Computed values

Q: What does RPBE give for interstitial H at the coincidence interface of tetragonal MoSi2(110) with β-Si3N4(0001) (one solute atom per 0.53 nm², matched at 3:1 surface cells, rotated by 29.9°, Si3N4 strained by 3.1% and 2.8%) (remark: not checked against measurements; an idealized interface, with no sites tried inside the Si3N4)?
A: The segregation energy of the most favorable segregation site, with respect to an interstitial site in bulk MoSi$_{2}$ (negative for binding) is -1.81 eV.